Calculated properties

With r2SCAN meta-GGA, we obtain for a (110) slab of SrLaAgIn intermetallic (about 8 Å thick) a theoretical Eg of 0.00 eV.

Calculations on a sheet of Al2Si2P3Br3 (P31m) (3 layers) with HSE06+D3 (remark: doubtful) yield a CBM depth below vacuum of 3.85 eV.

Calculations on P substituting for N in Sc4SnBiN2 (P-6m2) (1 in 8) with DFT (PBEsol) yield a density of electronic states g(E) within roughly 0.4 eV on either side of the Fermi level of 0.432 states/eV per atom.

With MS-PBEl, we obtain for a neutral S vacancy defect (next to 2 Mo and 1 Ta) in a sheet of TaMo2S6 (tantalum molybdenum sulfide) (27-atom cell, from the pure elements) (remark: doubtful: it includes the strain energy of another functional's geometry) an E_form of 2.66 eV.

Calculations on Ba2Sr4Bi3O2 (barium strontium bismuth oxide) (#139) with TM yield a density of electronic states g(E) within roughly 0.4 eV on either side of the Fermi level of 0.577 states/eV per atom.

Calculations on Cd substituting for Nb in monoclinic AlNbO4 (C2/m) (16.7% Cd) with DFT (PBEsol) yield a total spin moment per cell of 1 μ_B and a maximum spin magnetic moment on a single atom of 0.915 μ_B.

With optB88-vdW, we obtain for Pt5Se6Te4 (#164) a density of electronic states g(E) within roughly 0.4 eV on either side of the Fermi level of 0.354 states/eV per atom.

With DFT (PBEsol), we obtain for Hf replacing In (11-fold site) in Pt2In3 intermetallic (#164) (16.7% Hf) a density of electronic states g(E) within roughly 0.4 eV on either side of the Fermi level of 0.296 states/eV per atom.